[HSE] Ti4NbNi3Ge4 (space group Pm), Pd_Ni center (3-fold site), 1 in every 6 substituted: substitution energy = -0.5 eV